Computed values

Calculations on the (110) surface of CsCl-type RhAl covered by a thin melt-quenched ruthenium film (layer areal density 32 atoms/nm², average of 2 samples, 100 Å² in-plane cell) with PBEsol + Boltzmann transport (remark: the same calculation in r2SCAN missed its lab check on pure metals; a learned potential made the layer; so thin a layer can crystallize, which makes the result depend on the cell; a wider cell would probably scatter more) yield a non-specularity 1 − p of electron scattering (0 if specular) of 0.314, an excess resistivity × film thickness per surface, thick-film limit, mean over current directions of 8.71 μΩ cm nm, a surface-scattering contribution to the resistivity–thickness product per surface, thick-film limit, current along [001] of 7.52 μΩ cm nm and a surface-scattering contribution to the resistivity–thickness product per surface, thick-film limit, current along [1-10] of 9.80 μΩ cm nm.
Calculations on the fragmentation of gaseous PH2Cl⁺ to PH2⁺ and a neutral Cl atom with ωB97M-V//ωB97X-D3(BJ) (remark: not checked against measurements) yield a ΔE_diss(0 K) of 3.39 eV.
Calculations on the gas-phase oxidative addition Ru(C6H6) + H2 → RuH2(C6H6) with r2SCAN-D4 on a saddle from the learned potential OrbMol-v2 (remark: not checked against measurements; DFT didn't confirm this saddle) yield an electronic energy of the singlet transition state relative to the separated reactants of 33.9 kJ mol⁻¹ and a transition-state electronic energy relative to the separated reactants (triplet path, step 1 of 2) of -5.3 kJ/mol.
With PBE0-D3(BJ)//ωB97X-D3(BJ), we obtain for the gas-phase dissociation Hacnac → CH3NHC(CH)CH3 + CH3CO (parent molecule: 4-methylamino-3-penten-2-one) (remark: not checked against measurements) a bond dissociation energy D_0 of 4.63 eV.